compound & system & functional & remark & result \\
\hline
polar orthorhombic (Pca21) HfO2 with Ca on 6.25% of the cation sites and Mo on 6.25% of the cation sites & stress-free, one Hf28Ca2Mo2O64 SQS, most favourable unconstrained ferroelectric reversal path identified in a cell of 32 f.u. & HSE06 on r2SCAN+rVV10 geometries & the saddle is unconfirmed & calculated band gap (at the transition state) 3.38 eV \\
bare NiSi (010) substrate (Pnma axes, b < a, c) & O atom (in OH; bonded to H, and to Si of the surface; accepting an H bond from O) of reacted H2O2 (split into 2 × OH (on Si)), at a coverage of 0.89/nm² & PBEsol ΔSCF on r2SCAN+rVV10 geometries & its lab check passed, but had no case like this; the thin slab distorts; the surface is metastable, as it has a lower form; other products may be lower & core-level O 1s binding energy (from the Fermi level, calibrated to one measured line) 532.08 eV \\
Cl_O in amorphous In-Ga-Zn-O (In:Ga:Zn = 2:1:2) & charge +1, as a chloride ion, with Cl bonded to Zn at 2.27 Å, In at 2.52 Å, In at 2.72 Å & DFT (r2SCAN) & a learned potential made the glass & highest harmonic wavenumber of the defect's atoms, with the host held 315 cm-1; Bader charge of that Cl -0.65 e \\
a free-standing (100) film of 6 cation layers cut from antipolar orthorhombic (Pbca) HfO2 & indexed on a 10.0 × 5.2 × 5.0 Å cell, with 2 × (O replaced by 2 F) on each face per 26 Å² cell & r2SCAN+rVV10 & not checked against measurements & mean bond length of F bound to 2 cations (at the surface) 2.12 Å; mean Bader charge of F bound to 2 cations (at the surface) -0.74 e; mean bond length of O bound to 4 cations (at the surface) 2.19 Å; mean Bader charge of O bound to 4 cations (at the surface) -1.33 e \\
two-atom system of uncharged Cd and Ir in free space & lowest electronic state found, classical scattering, repulsive part of the potential, Cd projectile on a stationary Ir target, lab-frame energy & scalar-relativistic r2SCAN & not checked against measurements & nuclear stopping cross section (at 158 eV) 403 eV Å²; nuclear stopping cross section (at 475 eV) 792 eV Å²; nuclear stopping cross section (at 1585 eV) 1530 eV Å²; nuclear stopping cross section (at 4754 eV) 2610 eV Å² \\
ZrO2 in the tetragonal P42/nmc structure with Y replacing 6.25% of the cations, charge-balanced by vacancies on 1.56% of the O sites & stress-free, Zr30Y2O63 SQS supercell, one configuration & HSE06 on r2SCAN+rVV10 geometries & not checked against measurements & highest filled level relative to the polar Pca21 phase's (aligned at the anions) -0.14 eV; lowest empty level relative to the polar Pca21 phase's (aligned at the anions) 0.68 eV \\
H-decorated interface (8.2 H/nm²) between the Al and Al2 terminations of θ-CuAl2(110) & bottom-up layer sequence, 0° between close-packed rows & LAK + Landauer transport & the same calculation in r2SCAN missed its lab check on sharp joins of pure metals; an idealized interface & specific resistance 0.721 fΩ m²; mean electron reflection probability 38.8 %; Landauer conductance per area 0.5385 ×10¹⁵ S/m² \\
Ni at the Σ5 (310)[001] symmetric tilt grain boundary in fcc Cu & substituting for Cu, 4.95 solute atoms per nm² & PBEsol + Landauer transport & the same calculation in r2SCAN missed its lab check on pure metals' clean boundaries; the solute hardly binds there; the solute's site lies off the boundary plane & specific resistance added to the clean boundary's 0.093 fΩ m²; specific resistance 0.245 fΩ m²; mean electron reflection probability 22.0 %; Landauer conductance per area 0.8957 ×10¹⁵ S/m² \\